{"formula": "Ga dangling bond back-bonded to three N atoms near the SiO2/GaN(1-100) interface", "case": "0.7 Å into the GaN from interface 2, total charge +1, reaction: Ga-H + H on an anion → bare Ga + H2", "xc": "HISS", "remark": "one path at one site in one model; the reactants have a lower arrangement; not checked against measurements", "energy of the initial state relative to the neutral dangling bond alone, H2 in the gas and a hole at the valence edge of GaN [eV]": -3.11}